Computed values

When RhMnBaAsP [C222₁, no. 20] is calculated with r2SCAN meta-GGA (remark: doubtful: it includes the strain energy of another functional's geometry), the formation energy referenced to the I-4m2 phases of BaMnRhP₂ and BaMnRhAs₂ is 79.68 meV/atom. When a neutral missing carbon atom (next to 4 Hf and 2 Mo) in Mo₂Hf₂C₃ [P-1, no. 2] (35-atom supercell, referenced to the pure elements) is calculated with DFT (PBEsol), the E_form is 1.63 eV. We ran PET-OMat-S (machine-learned potential) on BiSb₂Te₄ [R-3m, no. 166] (remark: doubtful: it includes the strain energy of another functional's geometry) and found that its E_f is -0.10 eV/atom. When the (100) TaTi surface [P4/nmm, no. 129] (11.4 Å slab) is calculated with DFT (PBEsol), the γ_surf is 2.20 J/m². We ran DFT (PBEsol) on the (10-10) SnAu₃Sc₄ surface [R-3m, no. 166] (5.6 Å slab) and found that its density of states within about 0.2 eV of the Fermi energy is 0.727 states/eV per atom. We ran r2SCAN+D3(BJ)-ATM on the (110) surface of Ta4Ru3Al [P4/mmm] (6.3 Å film) and found that its work function is 4.46 eV. When an indium atom occupying a thallium lattice site (site 1 of 2) in Tl₂YAcSe₄ [P2/m, no. 10] (on 1 of 8 sublattice sites) is calculated with r2SCAN meta-GGA, the lattice parameter a is 7.576 Å, the unit-cell edge length b is 4.362 Å, the lattice constant c is 8.101 Å, the ⟨d⟩ from the doped site to its 6 NNs is 3.274 Å and the change in cell volume per atom is -0.257 %. When CuAsF5 [C2/c] is calculated with r2SCAN+D4 (remark: not the ground state), the net spin moment is 0.14 μB/atom. When Ga substituting for Al (2-fold site) in RhAl3 [P42/mnm] (1 in 24) is calculated with HSE06 hybrid DFT, the density of states within about 0.4 eV of the Fermi energy is 0.154 states/eV per atom. When the (001) Mn₄CaGe₆ surface [I-42m, no. 121] (13.1 Å slab) is calculated with r2SCAN meta-GGA, the density of states within about 0.2 eV of the Fermi energy is 0.406 states/eV per atom, the spin polarization near the Fermi level is -20.07 % and the largest atomic spin magnetic moment is 3.695 μ_B. When a neutral missing aluminum atom (13-fold site) in Al₅Mn₂Y [I4/mmm, no. 139] (calculated in a cell of 32 atoms) is calculated with PBEsol+DMFT, the largest long-lived d-shell local moment in the paramagnetic state is 3.143 μ_B and the maximum instantaneous local moment of a d shell is 3.374 μ_B. We ran DFT (PBEsol) on NbZr₃C₂N₂ [R-3m, no. 166] (remark: without LO-TO splitting) and found that its maximum zone-center phonon frequency (no LO-TO splitting) is 643 cm⁻¹. When the (010) B₅P₂AsSb₂ surface [Imm2, no. 44] (6.8 Å slab) is calculated with HISS, the calculated direct gap E_g,dir is 1.633 eV. We ran r2SCAN meta-GGA on MgLa2PtO6 [P21/c] and found that its cell volume per atom is 12.5 Å³/atom. When 3R-CuLaO₂ is calculated with PBEsol0, the calculated widest gap in the density of states around E_F is 4.655 eV and the calculated HOMO-LUMO energy gap ΔE_HL is 4.655 eV. When an yttrium atom occupying a lanthanum lattice site in Fe₂LaCaO₆ [Pmn2₁, no. 31] (on 1 of 4 sublattice sites) is calculated with DFT (PBEsol) (remark: doubtful), the substitution energy E_sub is 0.22 eV.